Simulation summary

compound & system & functional & remark & mean bond length ⟨r⟩ of the stretching bonds [Å] \\
\hline
(0001) surface of α-quartz SiO$_2$ bearing 9.7 geminal silanols per nm² & band of the antisymmetric Hf-Cl stretch of Cl bonded to Hf (2 modes per cell) at the reacting site after the step O-H* + HfCl4 → O-HfCl3* + HCl, cell area 1.4 nm² & rev-vdW-DF2 & the product may have lower forms & 2.351 \\